Calculated properties

A surface Al atom (bonded to 4 O, and to Cl of the adsorbate; 0.8 Å above the adsorbate-free surface's top heavy atom) beside reacted WOCl4 (split into Cl2OW (on Al and O) and 2 × Cl (on Al)) on bare α-Al2O3(0001) (coverage 0.73 per nm²) was studied in HSE06 ΔSCF on r²SCAN+rVV10 geometries (remark: its lab check passed, but had no case like this; its calibration, in a metal, may not carry over; other products may be lower), where its binding energy Eb of the aluminum 2p3/2 level with respect to the vacuum level of the surface without adsorbates (calibrated to one measured line) equals 78.70 eV. An Al atom (in CH6AlN2; bonded to N and C, and to 2 N of the surface) of the adsorbed product of the step N-AlMe2* + N2H4 → N-AlMe(NHNH2)* + CH4 (earlier: AlMe3 monomer binds at N-H and loses Me as CH4) on AlN(10-10), with one NH2 on each top Al and one H on each top N (coverage 1.08 per nm²) was studied in PBEsol ΔSCF on r²SCAN+rVV10 geometries (remark: its lab check passed, but had no case like this; its calibration, in a metal, may not carry over; the product may have lower forms), where its binding energy Eb of the aluminum 2p3/2 level with respect to the vacuum level of the surface without adsorbates (calibrated to one measured line) equals 77.12 eV.